- cubic CuScMg2 (F-43m, No. 216): DFT (r2SCAN) ρ_calc 3.519 g/cm3, average nearest-neighbour interatomic distance 2.888 Å, a-axis lattice constant 6.669 Å, average distance from the Cu site to its 8 nearest neighbors 2.888 Å
- tetragonal CoFeSrP2 (I-4m2, No. 119): DFT (PBEsol) ρ_calc 5.540 g/cm3, average nearest-neighbour interatomic distance 2.372 Å, a-axis lattice constant 3.707 Å, cell length c 11.53 Å, average distance from the Sr site to its 20 nearest neighbors 3.370 Å
- SrRuIrS6 (P312): DFT (PBEsol) ρ_calc 5.502 g/cm3, average nearest-neighbour interatomic distance 2.414 Å, a-axis lattice constant 6.533 Å, cell length c 4.680 Å, average distance from the S site to its 2 nearest neighbors 2.365 Å
- orthorhombic RuP4 (C2221, No. 20): hybrid DFT (HSE06) ρ_calc 4.891 g/cm3, average nearest-neighbour interatomic distance 2.201 Å, a-axis lattice constant 5.109 Å, unit cell dimension b 10.56 Å, cell length c 5.661 Å, average distance from the Ru site to its 6 nearest neighbors 2.349 Å [experiment: RuP4 (r (CdP4 type), P21/c): density = 4.86 g/cm³ (298 K, X-ray density)]